Computed values

Compound & Case & Theory & Remark & Transition level above valence band of 4H-SiC (+2/+1) [eV] & Transition level below conduction band of 4H-SiC (+2/+1) [eV] & Transition level above valence band of amorphous SiO2 (+2/+1) [eV] & Transition level below conduction band of amorphous SiO2 (+2/+1) [eV] & Transition level above valence band of 4H-SiC (-1/-2) [eV] & Transition level below conduction band of 4H-SiC (-1/-2) [eV] \\
\hline
interstitial C near the interface of SiO2 on 4H-SiC(1-100) & 2.4 Å into the 4H-SiC from interface 1, bonded to 1 C + 2 Si at charge +2, bonded to 1 C + 3 Si at charge -2 & hybrid DFT (HSE06) & one site in one model; its depth differs with its charge; this method missed its lab check & 0.81 & 2.32 & 2.97 & 4.50 & 2.89 & 0.25 \\